formula  symmetry  system  method  remark  result  expt.
CsYO2(10-14)  R-3m, rhombohedral  -  r2SCAN+rVV10  -  γ_surf 0.59 J/m2  -
Hf7B10N2  P-6m2, hexagonal  -  r2SCAN meta-GGA  -  rigidity modulus 224 GPa; elastic modulus (E) 522 GPa  -
Hf2Sb  I4/mmm, tetragonal  -  r2SCAN meta-GGA  -  mean surface energy of the equilibrium morphology 1.35 J/m2; largest {hkl} Wulff area fraction 51 %; degree of flatness of the equilibrium particle shape 1.13; crystal elongation from the Wulff construction 1; sphericity of the Wulff shape 0.93; formation energy E_f of 5 nm NPs -0.260 eV per atom  -
KRh2GeO6  P21/m, monoclinic  -  r2SCAN meta-GGA  -  rigidity modulus 36 GPa; elastic modulus (E) 92 GPa  -
LiY2SbO6  P21/c, monoclinic  -  HSE06 hybrid DFT  -  theoretical minimum direct band gap 6.23 eV; theoretical electronic band gap Eg with SOC included 6.15 eV  -
Zn3BeSe4  I-42m, tetragonal  -  r2SCAN+rVV10  -  V/N 21.0 Å^3/atom  -
Cs2NaGdHF5  I4mm, tetragonal  -  an estimate of Ce³⁺'s light (r2SCAN+U ΔSCF and a learned potential's force constants, scaled to measurement)  -  estimated Ce³⁺ 5d–4f photoluminescence (PL) energy 3.11 eV  -
Ag3ScI6  P31m, trigonal  -  r2SCAN meta-GGA  -  formation energy per atom -0.71 eV per atom  -
Co2FeAl  P4/mmm  (101) surface  r2SCAN meta-GGA  -  work function Φ 4.34 eV  -
Y2C2Te  C2/m, monoclinic  -  r2SCAN+rVV10  -  magnetic moment per atom 0.00 μ_B/atom  -
Zn2NiFe3O8  C2/m  -  r2SCANh  -  theoretical minimum direct band gap 1.69 eV; D_calc 5.52 g cm⁻³; energy above the convex hull of competing phases 25 meV atom⁻¹  -
W5N6(11-21)  P63/mcm, hexagonal  -  r2SCAN+rVV10  -  γ_surf 3.15 J/m2  -
Mn3Pd2  Cmcm, orthorhombic  -  r2SCAN+rVV10  -  rigidity modulus 57 GPa; elastic modulus (E) 149 GPa  -
CaGd2Mg2Si3O12  I41/acd  -  r2SCAN meta-GGA  -  D_calc 5.06 g cm⁻³; energy above the convex hull of competing phases -10 meV atom⁻¹; energy of cohesion 6.43 eV per atom  -
RbBa2PCl2  P63/mmc  -  r2SCAN+rVV10  -  V/N 35.1 Å^3/atom  -
Pb2As2O7  Imma, orthorhombic  -  HSE06 hybrid DFT  -  theoretical minimum direct band gap 2.47 eV  -
LiLuMg6  P-43m  -  r2SCAN meta-GGA  -  V/N 23.3 Å^3/atom  -
La2Pt2O7  Fd-3m  (111) surface  DFT (PBEsol)  may be polar  γ_surf 1.20 J/m2  -
Al2TiO5(11-2)  Cc, monoclinic  -  r2SCAN meta-GGA  -  γ_surf 1.59 J/m2  -
RbFeAs2O7  P21/c, monoclinic  -  r2SCAN+U  -  formation energy per atom -1.68 eV per atom  -
In4GaAs5  I-4, tetragonal  -  r2SCAN+rVV10  -  formation energy per atom -0.37 eV per atom  -
Bi2Po3  C2/m, monoclinic  -  r2SCAN+D4  -  exfoliation energy normalised by in-plane area 24.0 meV/Å²  -
K7NaSn8O12(01-12)  R32, rhombohedral  -  r2SCAN meta-GGA  -  γ_surf 0.52 J/m2  -
Ag6BiO8(CO3)  Cc, monoclinic  -  r2SCAN meta-GGA  -  V/N 13.1 Å^3/atom  -
Cu2BeSiS4  I-4, tetragonal  -  r2SCAN+rVV10  -  D_calc 3.70 g cm⁻³; energy above the convex hull of competing phases -17 meV atom⁻¹; energy of cohesion 4.40 eV per atom  -
HfBe2C2  P-3m1  -  HSE06 hybrid DFT  -  magnetic moment per atom 0.00 μ_B/atom  -
RbKHf6Ti9C12O6  P-31m, trigonal  -  r2SCAN meta-GGA  -  rigidity modulus 100 GPa; elastic modulus (E) 250 GPa  -
LiAl7O2N6  P2/m, monoclinic  -  r2SCAN meta-GGA  -  D_calc 3.12 g cm⁻³; energy above the convex hull of competing phases 17 meV atom⁻¹; energy of cohesion 5.77 eV per atom  -
MnCrO4  Cmcm, orthorhombic  -  r2SCAN+U  -  maximum atomic magnetic moment μ_max 4.06 μ_B; magnetization 0.77 T; energy by which FM order is favored over the best competing order 2 meV per magnetic atom  Mn0.5Cr0.5O2 (alloy, orthorhombically distorted rutile, CaCl2 type, Pnnm): saturation moment per atom 0.107 μB
KMg4Te4I  P213  -  r2SCAN+rVV10, with faces that a learned potential relaxed and DFT didn't  -  energy of formation of a 5 nm nanocrystal based on surface slabs optimised with an ML potential instead of DFT -0.973 eV per atom  -
Tm2Be2O5  P-1, triclinic  -  r2SCAN meta-GGA  4f moments left out  magnetic moment per atom 0.00 μ_B/atom  -
ZnBeS2  I-42d  -  HSE06 hybrid DFT  -  V/N 16.9 Å^3/atom  -